| compound | case | functional | remark | (+1/-1) charge transition level above the VBM of InAs [eV] |
|---|---|---|---|---|
| As vacancy near the Al2O3/In-terminated InAs(001) interface | 5.1 Å into the InAs from interface 1, the upper cation-terminated (001) face of InAs against Al2O3, at a site bonded to 4 In | TASK | one site in one model; the same calculation in HSE06 missed its lab check | 0.54 |